Calculations on Zr3TiSnAl3 [Pm] with GGA-PBE yield an average nearest-neighbor distance at the 12-coordinate Sn site of 3.072 Å.